DFT results

a free-standing (100) film of 6 cation layers cut from antipolar orthorhombic (Pbca) Hf0.5Zr0.5O2, indexed on a 10.0 × 5.2 × 5.1 Å cell, Hf and Zr in alternate planes, with 4 H2O taken up on each face per 27 Å² cell
functional: r2SCAN+rVV10
remark: not checked against measurements; the bare film is only metastable; some molecules are loosely bound and turn easily; sensitive to the arrangement of H
ionisation potential shift relative to the clean slab (measured from the bulk valence band maximum, averaged over the two faces): 0.10 eV